PBEsol on HSE06 geometries gives Co on Si's site in diamond cubic Si in Fd-3m (charge -1, spin 1, about Cs symmetry, nucleus: Si with 4 Si at 2.34 to 2.36 Å, 5.93 Å from the atom with the most spin) (remark: the isotropic part lacks core polarization) an isotropic ²⁹Si hyperfine coupling a of -13.5 MHz and an axial ²⁹Si hyperfine coupling b (A∥ = a + 2b) of -1.47 MHz.